First-principles data

Task: estimate the HSE06@PBE result for Al2 In4 P5 Sb1 [Pm, monoclinic].
Answer: theoretical smallest direct gap 0.976 eV

Q: What does SevenNet-0 (machine-learned potential) give for Co1 Ge1 [Pm3̄m, cubic] (remark: without LO-TO splitting)?
A: The highest zone-center phonon frequency is 132 cm⁻¹.

Q: What does GGA-PBE give for Be1 P4 Si2 Zn1 [I4̄, tetragonal] (under 4 GPa)?
A: The theoretical band gap is 1.2 eV.

Q: What does PBE+D3(BJ) give for TiMoS2Se2 [P3m1]?
A: The density is 5.326 g/cm³, the mean distance to the nearest neighbour is 2.452 Å, the lattice constant a is 3.286 Å, the lattice constant c is 12.20 Å and the mean distance from the Ti site to its 6 nearest neighbours is 2.472 Å.

Q: What does GGA-PBE give for Ge2 Ir1 Pd7 Si6 [Pm, monoclinic]?
A: The theoretical band gap is 0.0 eV.

Q: What does GGA-PBE give for the Be-V-In compound BeV₂In₂ [Cmce, orthorhombic]?
A: The formation energy is 0.2 eV per atom.

Task: estimate the LDA result for C1 Hf1 Pb1 Sn1 [Pmm2, orthorhombic].
Answer: formation energy 0.4 eV per atom

Q: What does PBE+D3(BJ) give for bismuth vanadium carbide (BiVC₂) [R3m, rhombohedral]?
A: The volume is 16 Å³ per atom.

Task: estimate the GGA-PBE result for Pb6 S5 Se1 [P6̄m2, hexagonal].
Answer: hole mass (harmonic mean over directions) 0.288 m_e

Task: estimate the GGA-PBE result for Li6Hf2O7 [C2/c].
Answer: shortest distance from Li to its first shell of neighbours 1.949 Å and longest distance from Li to its first shell of neighbours 2.389 Å

Q: What does GFN1-xTB (tight binding) give for an atomically thin sheet of Nb2 S1 Se3 (+2.25% in-plane biaxial strain)?
A: The theoretical band gap is 0.0 eV.

Task: estimate the GGA-PBE result for an atomically thin sheet of Mo1 S7 Te1 W3 (-2.4% in-plane biaxial strain) (remark: doubtful).
Answer: mean electron effective mass 0.76 electron masses